A surface Zr atom (bonded to 5 F and 3 O; 1.8 Å below the surface's top heavy atom; one of 3 alike) of fluorinated monoclinic ZrO2(-111), with 18.0 F per nm² was studied in r2SCAN ΔSCF on r2SCAN+rVV10 geometries (remark: its lab check passed, but had no case like this; the surface is metastable, as it has a lower form; less sure for a transition metal in a compound), where its Zr 3d5/2 chemical shift referenced to the substrate's own Zr 3d5/2 line equals 0.88 eV, its Zr 3d5/2 initial-state shift vs. the substrate line equals 0.40 eV and its Zr 3d5/2 final-state shift vs. the substrate line equals 0.48 eV.
Within HSE06 ΔSCF on r2SCAN+rVV10 geometries, a Zr atom (in C11H24N3Zr; bonded to 3 N and 5 C, and to O of the surface) of reacted ZrCp(NMe2)3 (turned into C11H24N3Zr (with H from the slab, on O)) on amorphous SiO2 with 4.1 OH per nm² (coverage 0.69 per nm²) (remark: not checked against measurements; one small patch, and a learned potential made the glass; the surface is metastable, as it has a lower form; other products may be lower; less sure for a transition metal in a compound) is found to have a core-level Zr 3d5/2 binding-energy shift (relative to Zr bonded to 3 N and 5 C in gaseous ZrCp(NMe2)3) of 0.50 eV.